DFT results

gaseous Mo(iPrCp)H, name: hydrido(isopropylcyclopentadienyl)molybdenum
functional: ωB97M-V//ωB97X-D3(BJ)
remark: a ground state's spin is unsure
cation energy change on optimisation from the neutral molecule's geometry: -0.39 eV
E(anion//anion) − E(anion//neutral): -0.25 eV

single gas-phase pair of neutral S and Sn atoms, lowest-lying state found, measured from the free-atom dissociation limit
functional: scalar-relativistic MP2
remark: not checked against measurements
potential energy of interaction with the atoms 0.6 Å apart: 865.1 eV
potential energy of interaction with the atoms 0.7 Å apart: 519.1 eV
potential energy of interaction with the atoms 0.8 Å apart: 311.7 eV
potential energy of interaction with the atoms 0.9 Å apart: 193.1 eV
potential energy of interaction with the atoms 1 Å apart: 123.8 eV
potential energy of interaction with the atoms 1.1 Å apart: 81.28 eV

slab model of the orthorhombic Pca21 HfO₂ (001) surface (free-standing, 6 cation layers), polar axis c, 1×2 cell, with 2 × (OH⁻ added on the positive face and H⁺ added on the negative face), doped with 1 La for Hf and 1 F for O per 52 Å² cell, dopants in the outermost cation layer at the polarization's positive face
functional: LDA on r2SCAN+rVV10 geometries
remark: not checked against measurements; sensitive to the arrangement of H
E_vac offset change vs. undoped film (P+ face minus P− face): 0.02 eV

amorphous mixed oxide of indium, gallium and zinc in the atomic proportions 1:2:1, O atom (bonded to 2 Ga and 1 Zn; 2.88 Å from the defect) at an O vacancy (charge 0; the missing O was bonded to 2 Ga and 1 Zn; nearest metals Zn at 1.6 Å, Ga at 1.6 Å, Ga at 1.6 Å, Ga at 3.1 Å and Ga at 3.3 Å)
functional: HSE06 on r2SCAN geometries
remark: such values missed their lab check; a learned potential made the glass
C_Q(¹⁷O): 5.49 MHz

reaction CS₂(g) + e⁻ → CS⁺(g) + S(g) + 2e⁻
functional: B2GP-PLYP-D3(BJ)//ωB97X-D3(BJ)
remark: not checked against measurements; spin-contaminated
thermodynamic threshold energy at 0 K: 16.11 eV

H-terminated Si(001)-(2×1) stepped surface whose SB step edges are not rebonded, reaction Si3H8(g) + H* → Si2H5* + SiH4(g) (exchange with a surface group; the molecule's Si atom gives one of its own H atoms to the leaving group, and takes the surface's) at a surface Si atom at a step's edge, lateral cell area of 4.73 nm²
functional: ωB97M-V//r2SCAN+rVV10
remark: not checked against measurements
adsorption energy before reaction (negative if bound): -0.49 eV
energy of the separated products relative to the separated reactants: -0.31 eV
energy of the adsorbed products relative to the separated reactants, before desorption: -0.55 eV
desorption energy of the gas-phase product: 0.24 eV

the gas-phase reaction Ge(NMe2)4 + H2O → Ge(NMe2)3(OH) + HNMe2
functional: transition-state theory on ωB97M(2)//PBE0-D3(BJ)
remark: not checked against measurements; the barrier from the reactants' complex may be much higher
log10(k_obs/s⁻¹) under pseudo-first-order conditions, 100 Pa co-reactant, 200 °C: -5.7
log10(k_obs/s⁻¹) under pseudo-first-order conditions, 100 Pa co-reactant, 300 °C: -4.2
log10(k_obs/s⁻¹) under pseudo-first-order conditions, 100 Pa co-reactant, 400 °C: -3.2

clean (101̄0)-oriented AlN surface, Ru atom (bonded to 5 C, and to 2 N and 2 Al of the surface) of intact adsorbed RuCp2, at a coverage of 1.08/nm²
functional: HSE06 ΔSCF on r2SCAN+rVV10 geometries
remark: not checked against measurements; partly dissociated, with a bond stretched by over 18%; less sure for a transition metal in a compound
core-level Ru 3d5/2 binding-energy shift (relative to Ru bonded to 10 C in gaseous RuCp2): 0.53 eV

bare Ru(0001), Cl atom (bonded to 3 Ru of the surface) of reacted SiCl2 (split into ClSi (on Ru) and Cl (on Ru)), coverage 0.99 per nm²
functional: PBEsol ΔSCF on r2SCAN+rVV10 geometries
remark: not checked against measurements; other products may be lower
Cl 2p3/2 core-electron binding energy shift (ΔCEBE) relative to Cl bound to Si in an isolated SiCl₂ molecule once the adsorbate-free substrate's work function is added: -2.05 eV

N dangling bond (backed by three Ga) with added H near the interface of SiO2 on GaN(1-100), depth in GaN = 1.0 Å, relative to interface 1
functional: r2SCAN meta-GGA
remark: one site in one model; shallow levels aren't counted; a lower structure may be missing
stable charge from the valence band maximum to the conduction band minimum of GaN: 0.00 e

amorphous HfF4, reaction Hf* + 4 F* + 4 HCl(g) → Hf vacancy + HfCl4(g) + 4 HF(g) at a top Hf atom (originally bonded to 6 F), 1.39 nm² cell
functional: ωB97M-V//r2SCAN+rVV10
remark: r2SCAN+rVV10 missed its lab check on which materials etch; one site of one small amorphous model
ΔE_rxn per atom removed (overall reaction): 3.81 eV

Si nitride Si-N bond cleavage by HF + H₃O⁺ (Si(NH₂)₃-N(SiH₃)₂ cluster, water as solvent), associative reaction path, 1 M etchant as a preformed complex, 3 added explicit waters
functional: ωB97M-V/SMD//B3LYP-D4
remark: this method missed its lab check; probably overstates the barrier, as another protonated group would leave first; ωB97M-V's Si-N barriers are far below those from measured etch rates
maximum Gibbs energy rise from the reactants or any minimum to a later transition state at 25 °C: 84.7 kJ/mol
lg(k/s⁻¹) per bond from Eyring theory at 25 °C and c(preassociated etchant) = 1 mol/L: -2.1

intermetallic LaAg₂In [Fm3̄m, cubic], crystal structure from r2SCAN
functional: r2SCAN + Boltzmann transport with a constant mean free path
remark: not checked against measurements; the lattice has imaginary phonons at 295 K in one or more functionals
Δρ⊥/ρ0 (orbital, averaged over three axes, Bλ = 100 T·nm): 1.7 %
Δρ⊥/ρ0 (orbital, averaged over three axes, Bλ = 1000 T·nm): 66 %
ordinary (orbital) longitudinal magnetoresistance averaged over three axes at a field–mean-free-path product of 100 T nm: 0.59 %
ordinary (orbital) longitudinal magnetoresistance averaged over three axes at a field–mean-free-path product of 1000 T nm: 13 %

bare (111)-oriented rhodium surface, Cl atom (in Cl2Si; bonded to Si) of reacted SiH2Cl2 (split into Cl2Si (on Rh) and 2 × H (on Rh)), at a coverage of 1.01/nm²
functional: RPBE ΔSCF on r2SCAN+rVV10 geometries
remark: its lab check passed, but had no case like this; other products may be lower
Cl 2p3/2 binding energy (referenced to the Fermi level, calibrated to one measured line): 198.97 eV

clean Mo(110) vs. SiOCH modelled as methylated a-SiO₂ with 2.8 Si-CH₃/nm² and 1.4 OH/nm², initial uptake of MoCl5 after the inhibitor butanal (100 Pa; a full layer wherever it stays), at 10 Pa precursor
functional: transition-state theory on r2SCAN+rVV10 (no better than guessing on published processes)
remark: this method missed its lab check on sticking probabilities; first steps on ideal surfaces, not a film's selectivity; one patch of a glass that a learned potential made; the slab may have a lower form; this approach missed its lab check on selectivity; uptake on Mo(110) is rough
log10[uptake rate on Mo(110) / uptake rate on SiOCH] at 250 °C: 2.8

WSi2 [I4/mmm], C11b structure, in tension along [101], other stresses relaxed
functional: DFT (PBEsol)
remark: the same calculation in r2SCAN missed its lab check; in r2SCAN an instability sets in before the peak
ideal tensile strength (ITS, first local maximum in true stress): 37.4 GPa

amorphous phase of InGaZnO₄ (270 K/ps quench), O atom (bonded to 2 In and 2 Ga; 3.11 Å from the defect) at an O vacancy (charge +2; the missing O was bonded to 1 In, 1 Ga and 2 Zn; nearest metals Zn at 1.6 Å, In at 2.3 Å, Zn at 2.3 Å, Ga at 2.7 Å and In at 3.4 Å)
functional: HSE06 on r2SCAN geometries
remark: such values missed their lab check; a learned potential made the glass; the sign means little, as η is near 1
C_Q(¹⁷O): 1.88 MHz

formation of MoO(NH)Cl* and H* from MoO(NH₂)Cl* on the Mo/N-terminated β-Mo₂N(001) slab
functional: harmonic transition-state theory on RPBE//rev-vdW-DF2
log10 of the rate constant of the forward reaction in s⁻¹ at 200 °C: 0.5
log10 of the rate constant of the forward reaction in s⁻¹ at 300 °C: 2.8
log10 of the rate constant of the forward reaction in s⁻¹ at 400 °C: 4.3
log10 of the site-normalized backward rate constant in s⁻¹ at unit coverages, 300 °C: 2.7

baddeleyite (zirconia), substitutional indium on the zirconium site (In_{Zr}), total magnetization (μB): 1 for q = 0, 0 for q = -1
functional: HISS
remark: the same atoms are lower as another defect; such barriers missed their lab check, and real ones can be far lower
classical e⁻ capture barrier (CCD curve crossing, q_initial = 0): 1.83 eV

slab model of the orthorhombic Pca21 HfO₂ (101) surface (free-standing, 8 cation layers), polar along c, F⁻ addition (positive face) paired with O-to-F exchange (negative face), 1 of each per cell, in-plane area 36 Å²
functional: r2SCAN+rVV10
remark: not checked against measurements
mean Bader charge of the cations in cation layer 1 from the face the polarization points toward: 2.61 e
mean Bader charge of the cations in cation layer 2 from the face the polarization points toward: 2.65 e
mean Bader charge of the cations in cation layer 3 from the face the polarization points toward: 2.67 e
mean Bader charge of the cations in cation layer 4 from the face the polarization points toward: 2.66 e
mean Bader charge of the cations in cation layer 5 from the face the polarization points toward: 2.66 e
mean Bader charge of the cations in cation layer 6 from the face the polarization points toward: 2.66 e

water-induced Ge–Si bond scission in aqueous Ge(GeH₃)₂(OH)-SiH₃ (a molecular model of SiGe), pure water, 3 explicit water molecules added, direct reaction, no adduct formed
functional: ωB97M-V/SMD//B3LYP-D4
remark: this method missed its lab check
Gibbs free energy of association of the separated reactants into the reactant complex at 25 °C: 15.6 kJ/mol
ΔGTS vs. isolated reactants (Ge–O formation + Ge–Si scission + H transfer, T = 25 °C): 167.1 kJ/mol
G_rel of the product complex (25 °C, reference: infinitely separated reactants): -2.7 kJ/mol

the reaction cyclo[C(CH2CH3)(SiH2)CHCHCHCH]* → cyclo[C(CH2CH3)(SiH)CHCHCHCH]* + H* on Ru/Si-terminated CsCl-type RuSi(110)
functional: r2SCAN+rVV10//rev-vdW-DF2
remark: not checked against measurements
ΔE_rxn (species adsorbed separately): 0.20 eV

Co [P63/mmc], (01-14) surface, unreconstructed, vicinal to (0001)
functional: LDA on rescaled PBEsol geometries
remark: not checked against measurements
work function: 4.87 eV
observed: Co (phase not stated): work function = 5 eV (typical literature value)

the gas-phase dissociative ionization e⁻ + AlMe2Cl → AlMeCl⁺ + CH3 + 2 e⁻
functional: PBE0-D3(BJ)//ωB97X-D3(BJ)
remark: not checked against measurements
thermodynamic threshold energy at 0 K: 10.42 eV

gaseous ZrCl3, 10 Pa in 100 Pa N₂
functional: unimolecular rate theory on CCSD(T)//PBE0-D3(BJ)
remark: the same calculation in ωB97M-V missed its lab check on main-group rates; a ground state's spin is unsure
lg(k_upper / s⁻¹) at 100 °C, one-step unimolecular decomposition, sum over channels: -56.3
lg(k_upper / s⁻¹) at 200 °C, one-step unimolecular decomposition, sum over channels: -41.6
lg(k_upper / s⁻¹) at 300 °C, one-step unimolecular decomposition, sum over channels: -32.1
lg(k_upper / s⁻¹) at 400 °C, one-step unimolecular decomposition, sum over channels: -25.5

Si–O bond-breaking reaction between the F⁻ ion and Si(OH)F₂-OH under aqueous conditions, 3 extra explicit H2O, [etchant] = 1 M, associative pathway
functional: DLPNO-CCSD(T)/CBS//B3LYP-D4 plus ωB97M-V/SMD solvation
remark: this method missed its lab check
Gibbs free energy of association of the separated reactants into the reactant complex at 25 °C: 8.8 kJ/mol
free energy of the Si–F bond-forming transition state TS1 relative to the isolated reactants at 25 °C: 20.9 kJ/mol
Gibbs energy change from the separated reactants to the first intermediate (adduct) at 25 °C: -13.8 kJ/mol
Gibbs free energy change ΔG on going from the separated reactants to the second TS (Si–O bond formation) at 25 °C: 28.8 kJ/mol
ΔG(IM2) relative to isolated reactants (adduct, T = 25 °C): 28.6 kJ/mol
G_rel of the 3rd TS (2 H transfers, T = 25 °C, separated reactants as reference): 67.4 kJ/mol

fluorite calcium fluoride, interstitial carbon (Cᵢ)
functional: r2SCAN meta-GGA
remark: the guest may have taken a host atom's site
shortest C–F separation, defect charge +4: 1.31 Å

amorphous mixed oxide of indium, gallium and zinc in the atomic proportions 2:1:3, O atom (bonded to 2 In and 2 Zn; 2.92 Å from the defect) at an O vacancy holding one H (charge +1; as H on metal; the missing O was bonded to 2 In and 2 Zn; nearest metals In at 1.9 Å, Zn at 1.9 Å, In at 2.4 Å, Zn at 2.4 Å and Zn at 3.7 Å)
functional: HSE06 on r2SCAN geometries
remark: such values missed their lab check; a learned potential made the glass
C_Q(¹⁷O): -3.63 MHz

gaseous Mo(NMe2)3⁻, triplet, anion of: tris(dimethylamido)molybdenum
functional: ωB97M-V//ωB97X-D3(BJ)
remark: the singlet is spin-contaminated, so the true gap is probably about twice this
ΔE_elec(singlet − triplet): 0.42 eV

gaseous Se(OH), name: hydroxoselenium
functional: ωB97X-D3(BJ)
R_Se–O: 1.773 Å

Si₂N₂O (disilicon dinitride oxide) [Cmc2₁, orthorhombic], substitutional aluminum on the silicon site (Al_{Si}), most stable geometry for each charge state
functional: HSE06 hybrid DFT
remark: not checked against measurements
(0/-) CTL above the VBM: 0.76 eV
d(ET − EV)/dp, 0/-1 level: 12 meV/GPa
pressure coefficient of EC − ε(0/-1): 46 meV/GPa

TiCl₄⁻ + CO⁺ ion-pair channel of gas-phase TiCl₄(CO) under electron impact
functional: r2SCAN-D4//ωB97X-D3(BJ)
remark: not checked against measurements
thermodynamic threshold energy at 0 K: 11.41 eV